Calculated properties

According to RPBE, boundary diffusion of Mg in hcp Ru along the (10-11)[1-210] symmetric tilt boundary (remark: the same calculation in r2SCAN missed its lab check) has an excess energy of Mg on a substitutional site over the most favorable Mg configuration there of 0.00 eV and a relative stability of the Mg_Ru–V_Ru pair (energy above the most stable Mg state there) of 1.45 eV. At the binary-encounter-Bethe (BEB) theory on Hartree-Fock orbitals with an ωB97M-V threshold level, gaseous SeCl4 (name: selenium tetrachloride) (remark: this method missed its lab check) shows a maximum total electron ionization cross section σ$_{max}$ of 15.5 Å². According to DFT (r2SCAN), cubic BN (F-43m) with S on 1.56% of the N sites (1.3×10²¹ cm⁻³) (periodic array of neutral dopants, at the undoped r2SCAN lattice, no spin-orbit coupling) (remark: not checked against measurements) has an electron–dopant scattering potential (rms matrix element × cell volume) for states 1.74 Å⁻¹ apart and 0.00 eV from the band edge of 12 eV Å³. According to r2SCAN on r2SCAN+rVV10 geometries, a surface O atom (bonded to H and Si, and to La of the adsorbate; level with the adsorbate-free surface's top heavy atom) beside the adsorbed product of the step O-La(C5H5)2* + O3 → O-La(C5H5)(C5H5O3)* (earlier: LaCp3 binds at O-H and loses Cp as CpH) on α-cristobalite SiO$_2$(101) with 4.9 Q³ silanols/nm² (adsorbate coverage of 0.61 per nm²) (remark: the product may have lower forms) has an O Bader charge (ground state) of -1.49 e and a Bader charge of O with the core hole (hole charge included) of -0.91 e. According to G0W0@ωB97X-D3(BJ)//ωB97X-D3(BJ), gaseous AsMe2(NiPr2) (name: (diisopropylamino)dimethylarsine) has a binding energy of occupied level 13, counted from the highest, with levels of like energy grouped of 17.1 eV, a binding energy of occupied level 14, counted from the highest, with levels of like energy grouped of 18.9 eV and a binding energy of occupied level 15, counted from the highest, with levels of like energy grouped of 19.7 eV. At the transition-state theory with Eckart tunneling on CCSD(T)//ωB97X-D3(BJ) level, the gas-phase abstraction Ti(CH3)Cl3 + H → Ti(CH2)Cl3 + H2 (remark: not checked against measurements; its basis overbinds saddles with such heavy atoms, so the barrier is probably too low) shows a log10 k at 100 °C (high-pressure limit, k in cm³ molecule⁻¹ s⁻¹) of -14.5, a log10 k at 200 °C (high-pressure limit, k in cm³ molecule⁻¹ s⁻¹) of -13.8, a log10 k at 300 °C (high-pressure limit, k in cm³ molecule⁻¹ s⁻¹) of -13.2 and a log10 k at 400 °C (high-pressure limit, k in cm³ molecule⁻¹ s⁻¹) of -12.8. At the level of a collision-limit estimate on CCSD(T)//PBE0-D3(BJ) with Lindemann falloff, the gas-phase reaction Cu(Me-amd) → Cu + Me-amd (Me-amd: N,N'-dimethylacetamidinate) (remark: not checked against measurements; the program warned about an electronic state) shows a log10 of the upper-bound rate coefficient in s⁻¹ (300 °C, 100 Pa N$_2$ buffer gas) of -8.9. At the r2SCAN+rVV10 level, a C atom (bonded to 2 C and Co, and to Cu of the surface) of intact adsorbed dicobalt hexacarbonyl tert-butylacetylene on bare Cu(111) slab (adsorbate coverage of 0.67 per nm²) (remark: partly dissociated, with a bond stretched by over 18%) shows a shortest C–C bond of 1.43 Å, a largest bonded C–C distance of 1.56 Å, an interatomic distance between bonded C and Co atoms of 2.00 Å, a d(C–Cu_surf) of 2.07 Å and a vertical offset Δz from the highest non-H atom of the pre-adsorption surface of 2.2 Å. At the r2SCAN with half a core hole level, an O atom (neighbours Ga at 1.81 Å (which has 4 O), Ga at 1.96 Å (5 O), Ga at 1.98 Å (5 O)) in amorphous InGaO_x (In/Ga = 1/5) (sample 2, generated by quenching, no defect introduced, smeared by 1 eV, energy axis anchored to the peak position measured for ZnO) (remark: not checked against measurements; a learned potential made the glass) shows an O K-edge σ$_{abs}$ at peak 1 of 2 of 0.96 Mb and an O K-edge XAS peak cross-section (peak 2 of 2) of 1.26 Mb. At the PBEsol on HSE06 geometries level, S on O's site in wurtzite ZnO (space group P63mc) (charge +1, spin 1/2, about C1 symmetry, nucleus: Zn with 3 O at 1.93 to 1.94 Å and 1 S at 2.28 Å, 2.28 Å from the atom with the most spin, the lower in isotropic coupling's size of 2 such) (remark: this charge is never the stable one; not fully relaxed; probably depends on the cell's size; sensitive to the k-mesh) shows an eQV_zz/h (⁶⁷Zn) of 18.0 MHz and a spin density integrated over the atom's Voronoi cell of 0.015 electrons. At the r2SCAN+rVV10 level, Cl on N's site beside a vacancy of N in free-standing monolayer h-BN (remark: not checked against measurements) shows a formation energy when neutral (from Cl2 gas and N2 gas) of 10.51 eV. At the RPBE on rescaled rev-vdW-DF2 geometries level, a single zinc solute atom on a substitutional site 4.5 Å below the (0001) surface of titanium (remark: the same calculation in rev-vdW-DF2 missed its lab check on pure metals; magnetic, but relaxed without spin) shows a substitution energy of Zn for Ti relative to bulk Zn and bulk Ti of -0.32 eV. According to PBEsol ΔSCF on HSE06 geometries, a Ga atom (bonded to 3 O at 1.80 to 1.82 Å and 1 S at 2.25 Å; bonded to the added S; 1.0 Å into the amorphous InGaZnO4 from the interface) at an O vacancy with added S (charge 0; 1.6 Å into the amorphous InGaZnO4 from the interface) in a stack of non-crystalline Al$_2$O$_3$ layer over a non-crystalline InGaZnO$_4$ underlayer (remark: atoms' shifts narrowly missed their lab check; one small model of the interface) has a Ga 2p core-electron binding energy shift (ΔCEBE), zeroed at the interior average of the amorphous InGaZnO$_4$ film without the defect of -0.28 eV, an initial-state Ga 2p CLS vs. the mean line of the defect-free a-InGaZnO$_4$ interior of -0.17 eV and a core-hole relaxation contribution to the Ga 2p chemical shift vs. the defect-free a-InGaZnO$_4$ interior average of -0.11 eV. At the RPBE on r2SCAN geometries level, an Ir$_{W}$ center in W (space group Im-3m) (remark: not checked against measurements) shows a heat of solution of Ir from bulk iridium of 0.75 eV. At the harmonic transition-state theory on RPBE//rev-vdW-DF2 level, the Hf(HF)NF2* fragmentation step giving HfNF2* + HF* on a HfN(100) slab with an Hf/N mixed termination (remark: a reactant or product has no intact minimum) shows a log10(k$_f$/s⁻¹) at 200 °C of 8.3, a log10(k$_f$/s⁻¹) at 300 °C of 9.1 and a log10(k$_f$/s⁻¹) at 400 °C of 9.7. At the RPBE//rev-vdW-DF2 level, dissociation of adsorbed SiCl$_2$F$_2$ into SiClF$_2$* and Cl* on Si-terminated Mo$_5$Si$_3$(110) (remark: not checked against measurements) shows a Δ$_r$E for separately adsorbed species of -0.82 eV. According to DFT-PBEsol, monoclinic (P21/c) ZrO2 with Ho on 18.8% of the cation sites and compensating vacancies on 4.69% of the O sites (stress-free, one quasi-random Zr26Ho6O61 cell) has an ε$_r$^S (static, mean) of 19.5, a lowest principal low-frequency permittivity at constant strain, electronic plus ionic of 17.3, an ε$_2$^S (static, ε$_1$^S ≤ ε$_2$^S ≤ ε$_3$^S, principal values) of 20.0 and a largest eigenvalue of the static dielectric tensor at fixed strain of 21.3. According to r2SCAN+rVV10, a gain peak (mostly the Ge-H stretch of GeH bonded to three Ge) in the infrared difference spectrum (after less before, reacting groups only, field normal to the surface, 20 cm-1 line width) of the step S-H* + HfCl4 → S-HfCl3* + HCl on germanium (100)-(2×1) surface with one SH group and one hydrogen atom per dimer and the groups lined up on one side of the row (cell area 1.3 nm²) (remark: not checked against measurements; the product may have lower forms) has a per-cell gain in infrared absorption intensity, given as that of one equally tall line of 17 km/mol. According to DFT-PBEsol, polar orthorhombic Hf$_{0.5}$Zr$_{0.5}$O$_2$ (space group Pca2_1) with 12.5% of the cations replaced by Gd and 6.25% of the anions replaced by F (at zero stress, single quasirandom Hf$_{14}$Zr$_{14}$Gd$_4$O$_{60}$F$_4$ supercell without domain walls, tensor axes: 1 long axis, 3 along P (P = 0 in fluorite)) (remark: not checked against measurements) has a piezoelectric stress coefficient e$_{33}$ of -1.30 C m⁻², a piezoelectric stress coefficient e$_{31}$ of -1.24 C m⁻², a piezoelectric stress coefficient e$_{32}$ of -1.34 C m⁻², a piezoelectric stress coefficient e$_{15}$ of -0.17 C m⁻² and a piezoelectric stress coefficient e$_{24}$ of 0.67 C m⁻². According to LAK ΔSCF on r2SCAN geometries, an N atom (bonded to 5 Ti at 2.09 to 2.27 Å and 1 La at 2.87 Å; bonded to the added La; in the electrode's outer plane) at La on Hf's site (2.8 Å into the monoclinic HfO2(010) from the electrode's outer plane) in a stack of monoclinic HfO2(010) between TiN(001) electrodes with 3.7 more O per nm² (remark: atoms' shifts narrowly missed their lab check; one small model of the interface) has a N 1s core-electron binding energy (CEBE) from the Fermi level, with one-line calibration to experiment of 396.56 eV and a N 1s core-level shift relative to the mean binding energy inside the defect-free electrode of -0.53 eV. According to DFT (r2SCAN), the Be$_{i}$-B$_{Ga}$ associate in wurtzite GaN (charge +2, Cs symmetry, local vibrational mode: the 4th highest of 13, shared by the defect's Be and B) has a harmonic vibrational frequency of 816 cm-1, a harmonic vibrational frequency with the defect's ¹¹B replaced by ¹⁰B of 825 cm-1 and a harmonic LVM frequency for ¹⁵N instead of ¹⁴N at one nitrogen located 1.46 Å from the defect boron of 808 cm-1. According to r2SCAN+rVV10, Nd-doped polar orthorhombic ZrO$_2$ (Pca2₁) with Nd on 6.25% of cation sites and charge-compensating vacancies on 1.56% of O sites (lattice-matched to the polar phase's (111) plane under +2% biaxial strain, own minimum-energy orientation, cation disorder from a single Zr$_{30}$Nd$_2$O$_{63}$ SQS) has an ECN of Nd of 6.6, an average bond length of Nd of 2.368 Å, an ECN of Zr of 6.5, an average bond length of Zr of 2.150 Å, an ECN of O of 3.3 and an average bond length of O of 2.158 Å. At the r2SCAN+rVV10 level, rock-salt AlN co-doped with 8.33 at.% Sr and 8.33 at.% Hf (cation basis) (σ = 0, single SQS configuration, Al$_{40}$Sr$_4$Hf$_4$N$_{48}$) (remark: this method missed its lab check) shows an energy above the wurtzite phase of 380.2 meV per formula unit. At the DFT (r2SCAN) level, an O atom (bonded to 2 In and 1 Ga; 2.42 Å from the defect) at interstitial H (charge +1; as a hydroxyl; nearest metals Zn at 2.3 Å, In at 2.6 Å, In at 2.6 Å, In at 2.6 Å and In at 3.0 Å) in amorphous indium gallium zinc oxide with an atomic ratio of In:Ga:Zn = 3:1:1 (remark: such values missed their lab check; a learned potential made the glass; the structure isn't a minimum in HSE06; includes a lasting rearrangement of the glass; the sign means little, as η is near 1) shows an oxygen-17 quadrupolar coupling C_Q of 4.73 MHz and a η$_Q$ of 0.93. At the LAK on r2SCAN geometries level, an O atom (bonded to 2 Ga and 1 Zn; 2.93 Å from the defect) at an O vacancy holding two H (charge +2; as one H on metal and a hydroxyl; the missing O was bonded to 3 Ga; nearest metals Ga at 1.5 Å, Zn at 2.9 Å, Ga at 3.0 Å, Ga at 3.0 Å and Ga at 3.0 Å) in amorphous indium gallium zinc oxide with an atomic ratio of In:Ga:Zn = 1:4:1 (remark: such values missed their lab check; a learned potential made the glass; includes a lasting rearrangement of the glass) shows an oxygen-17 quadrupolar coupling C_Q of 4.42 MHz. According to DD-PBE0 on HSE06 geometries, the Sn$_{C}$-O$_{C}$ associate in cubic diamond (C) (charge +1, spin 1/2, about Cs symmetry, nucleus: O with 2 C at 1.45 Å and 1 Sn at 1.88 Å, part of the defect, 2.09 Å from the atom with the most spin) has an isotropic ¹⁷O HFCC of -220 MHz, an anisotropic ¹⁷O hyperfine coupling constant b (A∥ = a + 2b) of -11.5 MHz, a ¹⁷O quadrupole coupling constant of -10.5 MHz and a spin density integrated over the atom's Voronoi cell of 0.086 electrons. At the DFT (r2SCAN) level, Ta diffusion along the Σ5 (001) twist grain boundary in fcc Rh (remark: this method missed its lab check; may depend on the cell's width) shows an activation energy in the easiest direction minus the bulk value of -1.74 eV and a Q$_{gb}$,min − Q$_{bulk}$ + E$_{seg}$ of -1.93 eV. At the DFT (r2SCAN) level, molybdenum diffusing interstitially in sinoite (Si$_2$N$_2$O) (path: the lowest for long-range travel along one line, charge +2) (remark: not checked against measurements) shows a migration energy of 0.47 eV. At the LAK on r2SCAN geometries level, an O atom (bonded to 2 Ga and 1 Zn; 3.03 Å from the defect) at interstitial H (charge -1; as H on metal; nearest metals Ga at 1.5 Å, Zn at 2.2 Å, Ga at 2.7 Å, Ga at 3.2 Å and Zn at 3.7 Å) in amorphous Ga-Zn oxide (Ga:Zn = 2:1) (remark: such values missed their lab check; a learned potential made the glass; usually not the lowest form at this charge) shows an oxygen-17 quadrupolar coupling C_Q of 3.58 MHz. According to ωB97M-V/SMD//B3LYP-D4, the second transition state in the aqueous oxidation of the Ge-Si bond of GeH$_2$(SiH$_3$)-SiH$_3$ (a cluster model of SiGe) by H$_2$O$_2$ (2 further explicit waters, etchant at 1 mol/L, multistep oxidation; at this point: Ge-O forms, Ge-Si breaks, O-O breaks and H transfer) has a Ge–Si(leaving group) Wiberg bond index of 0.73, an IAO charge on the central Ge atom of 0.00 e, an IAO partial charge of the leaving silicon atom of 0.66 e and a bond order (Wiberg) of the nascent Ge–O bond of 0.15. According to DD-r2SCAN, N on O's site in HfZrO4 (space group Pc) (on the O site with 2 Hf + 2 Zr neighbours at a mean 2.19 Å, net spin 0 μB at charge +5 and 1 μB at charge +4, in a metastable form at charge +5) (remark: it has rearranged away from the named sites; one charge is never the lowest (negative U); an unsure charge correction; a lower structure may be missing) has a generalised configuration coordinate offset ΔQ between the +5 and +4 charge states of 2.97 amu^½ Å and a maximum ionic displacement between the +5 and +4 charge states of 0.19 Å. At the HSE06 on r2SCAN geometries level, an O atom (bonded to 3 In at 2.13 to 2.18 Å) in amorphous InZnO_x (In/Zn = 2/1) (undefected host, quenched structure no. 3) (remark: such values missed their lab check; a learned potential made the glass) shows an oxygen-17 quadrupolar coupling C_Q of 3.53 MHz.